First-principles data

## wurtzite AlN co-doped with Zn (8.33% of cation sites) and Ta (4.17% of cation sites), cell and ions relaxed to zero stress, single Al42Zn4Ta2N48 SQS cell
LDA results
open-circuit longitudinal sound velocity along the c axis: 9.55 km/s

## the reaction SiH2OC(CH3)(CHC(CH3)(O))* → acac* + SiH2* on Ni/Si-terminated NiSi(010) (axes b < a < c), acac: acetylacetonate
rev-vdW-DF2 results
remark: not checked against measurements
reaction energy E_rxn, non-interacting separate adsorbates: -0.45 eV

## isolated slab with 5 metal-atom layers built from bulk ferroelectric Pca21 HfO2 in the (111) orientation, polarization along c, H2O adsorbed on both sides, 2 per side per 45 Å² surface cell
r2SCAN+rVV10 results
remark: this method missed its lab check; includes the effect of the field from its faces' net charge
E_ads per H2O on the clean slab (negative if exothermic): -1.578 eV

## the reaction Co(CO)3(NO)(g) + 9/2 SiH2I2(g) → CoSi2(s) + 5/2 SiI2(g) + 3 CO(g) + NH3(g) + H2O(g) + 4 HI(g)
ωB97M-V with measured sublimation enthalpies and rev-vdW-DF2's formation energy of the solid results
remark: this method missed its lab check
change in enthalpy on reaction, ΔH, at 298 K: 0.87 eV

## amorphous SiO2 with 4.1 OH/nm², reaction O-[C8H11O2Si]* + MoCl5 → O-MoCl4* + [C8H11O2Si]Cl at a full inhibitor layer of trimethoxy(phenyl)silane (bound by SiPh(OMe)3 + H* → SiC8H11O2* + CH4O; 2.1 per nm²), 1.45 nm² periodic slab model
optB88-vdW//r2SCAN+rVV10 results
remark: not checked against measurements; an unconfirmed saddle; one patch of a glass that a learned potential made; the slab has a lower form
transition-state energy referenced to the reactants at infinite separation: 1.33 eV
surface reaction barrier starting from the adsorbed state: 2.19 eV

## third intermediate in the aqueous oxidation of the Ge-Si bond of Ge(OH)3-SiH3 (a cluster model of SiGe) by H2O2, 3 further explicit waters, etchant at 1 mol/L, multistep oxidation; at this point: with the bond broken and nothing in its place
ωB97M-V/SMD//B3LYP-D4 results
central Ge atomic charge (IAO): 0.89 e
partial charge on the leaving silicon from intrinsic atomic orbital analysis: 1.04 e

## Nb(CO)4* → Nb(CO)3* + CO* on Si-terminated NbSi2(10-12)
harmonic transition-state theory on RPBE//rev-vdW-DF2 results
log10 kb (s⁻¹ per site, unit coverages) at 300 °C: 2.9

## gas-phase reaction ZnHBr → ZnH + Br
a collision-limit estimate on CCSD(T)//PBE0-D3(BJ) results
remark: not checked against measurements
upper-limit estimate of log10(k∞ / s⁻¹) at T = 200 °C: -28.6
upper-limit estimate of log10(k∞ / s⁻¹) at T = 300 °C: -20.8
upper-limit estimate of log10(k∞ / s⁻¹) at T = 400 °C: -15.4

## sphalerite (zinc sulfide), Sn-for-Zn substitution (SnZn), N↑ − N↓ equivalent to 0 μB at q = +2 and 1 μB at q = +1
HSE06 results
remark: such values missed their lab check
0 K emission peak width (FWHM) for capture of a CBM electron by the +2 charge state: 0.38 eV
full width at half maximum of the emission band at 0 K for hole capture at charge +1: 0.34 eV

## the gas-phase dissociative electron attachment e⁻ + GeHF2Cl → GeF2Cl⁻ + H
PBE0-D3(BJ)//ωB97X-D3(BJ) results
remark: not checked against measurements
thermodynamic energy threshold E_thr at 0 K: -0.35 eV

## Sn-alloyed RP Sr4Ti3O10 (1 Ti → Sn per 2 f.u.), C2/m, zero stress, ideal RP cell axes, a ≤ b
PBEsol on r2SCAN+rVV10 geometries results
remark: not checked against measurements
mean Born dynamical charge of tin in the a direction: 5.01 e
average Sn Born charge Z* parallel to b: 5.02 e
mean cc component of the Born effective charge tensor of Sn: 4.67 e
mean Born dynamical charge of oxygen in the a direction: -2.94 e
average O Born charge Z* parallel to b: -2.94 e
mean cc component of the Born effective charge tensor of O: -2.80 e

## O monovacancy close to the am-SiO2/beta-Ga2O3(010) heterointerface, 0.8 Å into the β-Ga2O3 from interface 1, total charge +1, reaction: H in the O vacancy → the vacancy + H on a nearby anion
HSE06 results
remark: one path at one site in one model; may include a change elsewhere in the stack; the products have a lower arrangement; not checked against measurements
barrier height for the reverse reaction: 1.04 eV
reaction energy: 0.70 eV

## tungsten carbide (WC) (P-6m2), neutral W vacancy (VW), element-rich limits at μi = μi(pure element) or where a vacancy formation energy reaches zero, other compounds neglected
RPBE on r2SCAN geometries results
remark: not checked against measurements
formation energy in the W-rich limit: 6.06 eV
formation energy in the C-rich limit: 5.66 eV

## Ru in place of one Ti atom in the top plane of the Si/Ti-terminated C54-TiSi2(131) surface, indexed with a < b < c
rev-vdW-DF2 results
signed vertical distance of Ru above the clean slab's top atoms: -0.42 angstrom
off-center displacement of Ru: 0.38 angstrom
minimum Ru–Si interatomic distance: 2.44 angstrom
minimum Ru–Ti interatomic distance: 2.82 angstrom
q_Bader(Ru): -0.83 e
largest shift in a host atom's position: 0.22 angstrom

## BaIrIn2 (Cmcm), r2SCAN structure, axes a < c < b
HSE06 results
areal ballistic conductance for transport normal to the (001) plane: 0.374 ×10¹⁵ S/m²
areal ballistic conductance for transport normal to the (100) plane: 0.422 ×10¹⁵ S/m²
areal ballistic conductance for transport normal to the (010) plane: 0.239 ×10¹⁵ S/m²
areal ballistic conductance for transport normal to the (110) plane: 0.407 ×10¹⁵ S/m²
areal ballistic conductance for transport normal to the (101) plane: 0.414 ×10¹⁵ S/m²
areal ballistic conductance for transport normal to the (011) plane: 0.356 ×10¹⁵ S/m²

## amorphous In-Ga oxide (In:Ga = 2:1), O vacancy (charge +1; the missing O was bonded to 3 In; nearest metals In at 1.9 Å, In at 2.1 Å, In at 2.3 Å, In at 3.4 Å and In at 3.4 Å)
r2SCAN results
remark: not checked against measurements; a learned potential made the glass; this form is never the stable one in HSE06
standard deviation of the full EPR spectrum due to In, Ga and H hyperfine splittings: 307.3 mT
standard deviation σ of the entire In, Ga and H hyperfine pattern in ESR after removing the nucleus with the largest contribution: 69.2 mT
participation ratio P of the spin distribution (~180-atom cell, whole cell = 1): 0.050

## surface-bound SiClN(CH3)2 on IrSi (011) in the b < a < c axis setting, Si-terminated
rev-vdW-DF2 results
d(N_ads–Si_surf), shortest: 1.96 angstrom
d(Si_ads–Ir_surf), shortest: 2.32 angstrom
minimum Si-Si bond length between adsorbate and surface: 2.80 angstrom
C–N bond length in the adsorbate: 1.49 angstrom
N–Si bond length in the adsorbate: 1.92 angstrom
Si–Cl bond length in the adsorbate: 2.09 angstrom

## a-Ga2O3, O atom (bonded to 3 Ga; 2.65 Å from the defect) at an O vacancy holding two H (charge +2; as one H on metal and a hydroxyl; the missing O was bonded to 4 Ga; nearest metals Ga at 1.8 Å, Ga at 2.1 Å, Ga at 2.2 Å, Ga at 2.4 Å and Ga at 3.3 Å)
r2SCAN results
remark: such values missed their lab check; a learned potential made the glass
C_Q (e²qQ/h) of ¹⁷O: 5.50 MHz
EFG asymmetry parameter η: 0.46

## Cl-covered Pt(111) at a coverage of 11.2 Cl atoms/nm², starting from the clean surface, reaction Cl(g) → Cl(surface), in-plane supercell area: 0.80 nm2
RPBE//r2SCAN+rVV10 results
remark: r2SCAN+rVV10 missed its lab check; a rebuilt layer, which a real surface needn't reach; r2SCAN+rVV10's magnetism here may be an artefact
cumulative average reaction energy up to this coverage, starting from zero: -1.97 eV

## *SiCl3CH3 → *SiCl2CH3 + *Cl on TaSi2(10-12) (Si-terminated)
harmonic transition-state theory on optB88-vdW//rev-vdW-DF2 results
remark: the same calculation in rev-vdW-DF2 missed its lab check on barriers
log10 of the forward rate constant in s⁻¹ at 200 °C: 5.5
log10 of the forward rate constant in s⁻¹ at 300 °C: 6.7
log10 of the forward rate constant in s⁻¹ at 400 °C: 7.5
log10 kb (s⁻¹ per site, unit coverages) at 300 °C: 0.9
log10 of the reactive sticking coefficient at 300 °C: -5.1

## IrO(CH2CHCHCH2) adsorbed on the Ir (211) facet
RPBE//rev-vdW-DF2 results
remark: the same calculation in rev-vdW-DF2 missed its lab check
E_f (vs. Ir(s), CH4(g), H2O(g), H2(g)): 4.14 eV

## monoclinic Hf0.5Zr0.5O2 (P21/c) alloyed with Sn at 18.8% of the metal sites, cell and ions relaxed to zero stress, single Hf13Zr13Sn6O64 SQS cell
r2SCAN+rVV10 results
ECN of O: 3.3
average bond distance of O to its bonded neighbors: 2.125 angstrom

## La3ZrSb5 (P6_3/mcm), r2SCAN-relaxed structure
LAK + Boltzmann transport with a constant mean free path results
remark: not checked against measurements; without dispersion, so weakly bound layers or chains may lie too far apart
orbital MR (B ⊥ I, Bλ = 100 T nm, three-axis average): 3.9 %
orbital MR (B ⊥ I, Bλ = 1000 T nm, three-axis average): 61 %
orbital Δρ∥/ρ0 averaged over three axes at Bℓ = 100 T·nm: 2.6 %
orbital Δρ∥/ρ0 averaged over three axes at Bℓ = 1000 T·nm: 32 %

## 3.4 F atoms/nm² at the interface between CsCl-type NiAl(110) and CsCl-type NiAl(110), sequence from the lowest layer up, close-packed atomic rows parallel to each other
PBEsol results
remark: the same calculation in r2SCAN missed its lab check; an idealized interface; the parted faces rebuild
W_sep at the weakest cut: 3.10 J/m2